Computed values

compound; space group; system; functional; remark; result
Ga4Ni3Pt; R3, #146; under biaxial strain of +1% in the (0001) plane; PET-MAD-S 1.6 (machine-learned potential); -; "strain energy Es 1.719 meV/atom; direction-averaged in-plane stress σip (positive for tension) 2.071 GPa"
HfCl4; P2/c; +2% uniaxial strain along [100]; PET-MAD-S 1.6+D3(BJ) (machine-learned potential); -; "strain energy Es 0.463 meV/atom; axial stress under uniaxial loading (tensile positive) 0.258 GPa"
HfZrSnSe6; -; sheet, +3% biaxial strain in its plane; MACE-MPA-0 (machine-learned potential); -; "strain energy Es 15.94 meV/atom; mean in-plane 2D stress (positive = tensile) 1.839 N/m"
CaCu2O2; I41/amd; +1.6% uniaxial strain along [110], other dimensions held; r2SCAN; -; "strain energy Es 0.825 meV/atom; axial stress under uniaxial loading (tensile positive) 1.623 GPa"
CoNiSi2Ti2; Amm2, #38; under biaxial strain of +1.5% in the (010) plane; MACE-MPA-0 (machine-learned potential); -; "strain energy Es 4.798 meV/atom; direction-averaged in-plane stress σip (positive for tension) 3.835 GPa"
SSeW; -; 2D form, ε_biax = -0.75% in plane; CHGNet 0.3.0 (machine-learned potential); -; "strain energy Es 1.654 meV/atom; mean in-plane 2D stress (positive = tensile) -0.986 N/m"
β-quartz O2Si; -; under biaxial strain of +1.5% in the (0001) plane; PBE; -; "strain energy Es 2.749 meV/atom; direction-averaged in-plane stress σip (positive for tension) 2.185 GPa"
AlCuI4; -; 2D form, ε_biax = +1% in plane; MACE-MPA-0 (machine-learned potential); -; "strain energy Es 1.143 meV/atom; mean in-plane 2D stress (positive = tensile) 0.374 N/m"
LaP5; P2_1/m, #11; under biaxial strain of +1.5% in the (001) plane; MACE-MPA-0+D3(BJ) (machine-learned potential); doubtful: it relaxed to a cell whose proportions differ from the given one's by over 8%; "strain energy Es 3.432 meV/atom; direction-averaged in-plane stress σip (positive for tension) 1.865 GPa"
MoO9W2; Cmmm, #65; +2% axial strain along [010] at fixed cross-section; PBEsol; -; "strain energy Es 6.434 meV/atom; axial stress under uniaxial loading (tensile positive) 7.176 GPa"
kesterite Cu2Se4SnZn; -; -2.25% axial strain along [001] at fixed cross-section; PET-OMAD-S (machine-learned potential); -; "strain energy Es 2.957 meV/atom; axial stress under uniaxial loading (tensile positive) -1.890 GPa"
ordered InGa0.5Al0.5O3; P-6m2, #187; under biaxial strain of +3% in the (11-20) plane; PBE; -; "strain energy Es 17.00 meV/atom; direction-averaged in-plane stress σip (positive for tension) 7.957 GPa"
kappa-Al2O3; -; +2.4% (010) biaxial strain, out-of-plane dimension fixed; rigid-ion Morse (force field); -; "strain energy Es 16.69 meV/atom; direction-averaged in-plane stress σip (positive for tension) 12.12 GPa"
NiAs-type PtSn; P63/mmc; -1% uniaxial strain along [0001]; PET-MAD-S 1.6 (machine-learned potential); -; "strain energy Es 1.778 meV/atom; axial stress under uniaxial loading (tensile positive) -2.794 GPa"
La5Pb3; P6_3/mcm, #193; under biaxial strain of +1.2% in the (0001) plane; PET-MAD-S 1.6 (machine-learned potential); -; "strain energy Es 1.995 meV/atom; direction-averaged in-plane stress σip (positive for tension) 0.733 GPa"
AsB6N3P2; Cm, #8; under biaxial strain of +2% in the (001) plane; GFN1-xTB (tight binding); -; "strain energy Es 12.47 meV/atom; direction-averaged in-plane stress σip (positive for tension) 10.59 GPa"